Computed values

1. TiSiC$_2$ in P6$_3$mc, no. 186: optB88-vdW hole mass (harmonic mean over directions) 1.824 m_e